DFT results

[PBEsol ΔSCF on r²SCAN+rVV10 geometries] aminated monoclinic HfO2(001), with 3.8 bridging NH2 and 3.8 bridging OH per nm², surface Hf atom (bonded to 5 O and N, and to Cl of the adsorbate; 1.3 Å below the adsorbate-free surface's top heavy atom; one of 2 alike) beside intact adsorbed HfCl4, coverage 0.95 per nm² (remark: its lab check passed, but had no case like this; the surface is metastable, as it has a lower form; less sure for a transition metal in a compound): core-level Hf 4f7/2 binding-energy shift (relative to the substrate's own line) = -0.22 eV